Task: estimate the r2SCAN+rVV10 with HSE06 band edges result for ZrSe2(0001) grown on Bi2Te3(0001).
Answer: valence band offset E_v(ZrSe2) − E_v(Bi2Te3) -0.385 eV and conduction band offset E_c(ZrSe2) − E_c(Bi2Te3) 0.199 eV